Simulation summary

| Compound | Symmetry | Functional | Formation energy [eV per atom] |
|---|---|---|---|
| Mo2Ti2N3 | I4/mmm, #139 | DFT-PBEsol | -1.24 |